Formula; Space group; Functional; Magnetization M [μB per atom]
GdMgSn; I4/mmm; r2SCAN; 0.00
LiCuF₄; Cmc2₁; r2SCAN; 0.00
Ba₃Pb₂O₇; Cmcm; r2SCAN; 0.00
titanium trifluoride; I4₁; r2SCAN+U; 0.00
GdPtCu₃Zn; R3m; r2SCAN+rVV10; 0.00
ZrMnAs₂; I4̄2d; r2SCAN; 0.00
Ba₂ScOsO₆; Cmcm; r2SCAN; 0.30
P4Se3S3Br6; R3; r2SCAN+D4; 0.00